[DFT (r2SCAN)] amorphous InGaZnO₄ quenched at 3 K/ps, In atom (bonded to 6 O at 2.11 to 2.47 Å), defect-free, melt-quenched sample 3 (remark: such values missed their lab check, which had only other elements; a learned potential made the glass): ¹¹⁵In quadrupolar coupling constant C_Q = -123 MHz, asymmetry parameter η of the electric field gradient tensor = 0.54